Crystal; Space group; Theory; Energy of formation [eV/atom]
Tl2AgF7; Cmmm, No. 65; r²SCAN; -1.8